Computed values

rev-vdW-DF2 run on bare TiN(100), ordered monolayer of the amine C10H6F17N (R-NH2 → RNH2*, R = 1H,1H,2H,2H-perfluorodecyl), 3.2 molecules per nm², 2 per cell (remark: this kind of calculation missed its lab check) finished: monolayer thickness (from the uncoated surface's top atom to the molecules', not counting H) = 13.5 Å
rev-vdW-DF2 run on unmodified NiAl (110) surface, ordered monolayer of the carboxylic acid C5H10O2 (R-COOH → RCOO* + ½ H2, R = butyl), coverage 3.46 molecules nm⁻², 2 per surface cell (remark: this kind of calculation missed its lab check) finished: monolayer thickness (from the uncoated surface's top atom to the molecules', not counting H) = 5.3 Å
rev-vdW-DF2 run on bare β-Ga2O3(010), ordered monolayer of the carboxylic acid C7H6O2 (R-COOH → RCOO* + H*, R = phenyl, H* on a surface anion), 1.46 molecules per nm², 1 per cell (remark: this kind of calculation missed its lab check) finished: monolayer thickness (from the uncoated surface's top atom to the molecules', not counting H) = 4.7 Å
rev-vdW-DF2 run on bare Cu(100), ordered monolayer of the alcohol C8H18O (R-OH → RO* + ½ H2, R = octyl), 4.51 molecules per nm², 2 per cell (remark: this kind of calculation missed its lab check) finished: monolayer thickness (from the uncoated surface's top atom to the molecules', not counting H) = 9.5 Å
rev-vdW-DF2 run on Si(111), with one OH on each top Si atom, ordered monolayer of the silanetriol C8H20O3Si (O-H* + R-Si(OH)3 → O-Si(OH)2R* + H2O, R = octyl), coverage 3.13 molecules nm⁻², 2 per surface cell (remark: this kind of calculation missed its lab check; the silanes aren't cross-linked) finished: monolayer thickness (from the uncoated surface's top atom to the molecules', not counting H) = 7.8 Å
rev-vdW-DF2 run on bare Al(111) substrate, ordered monolayer of the alkyne C20H38 (R-C≡CH → RCC* + ½ H2, R = octadecyl), coverage 3.63 molecules nm⁻², 1 per surface cell (remark: this kind of calculation missed its lab check) finished: monolayer thickness (from the uncoated surface's top atom to the molecules', not counting H) = 17.5 Å
rev-vdW-DF2 run on bare Ni(111) substrate, ordered monolayer of the phosphonic acid C10H6F17O3P (R-PO(OH)2 → RPO3H* + ½ H2, R = 1H,1H,2H,2H-perfluorodecyl), coverage 2.4 molecules nm⁻², 1 per surface cell (remark: this kind of calculation missed its lab check) finished: monolayer thickness (from the uncoated surface's top atom to the molecules', not counting H) = 11.6 Å
rev-vdW-DF2 run on bare ZrN(100), ordered monolayer of the carboxylic acid C7H6O2 (R-COOH → RCOO* + ½ H2, R = phenyl), 3.82 molecules per nm², 2 per cell (remark: this kind of calculation missed its lab check) finished: monolayer thickness (from the uncoated surface's top atom to the molecules', not counting H) = 7.0 Å